DFT results

4H-CSi, Ir_Si, 4H phase, defect on the Si h site, charge state +1, without free-carrier scattering, orientationally averaged by r2SCAN + T-matrix and Boltzmann transport (remark: this method missed its lab check on dopants that give free carriers; the defect's scattering is probably a little low) → κph (T = 300 K, n_def = 1 × 10¹⁷ cm⁻³) 422 W/m·K, lattice thermal conductivity at room temperature for a defect concentration of 1 × 10¹⁸ cm⁻³ 390 W/m·K, κph (T = 300 K, n_def = 1 × 10¹⁹ cm⁻³) 297 W/m·K, phononic thermal conductivity at room temperature with 1 × 10²⁰ defects per cubic centimeter 139 W/m·K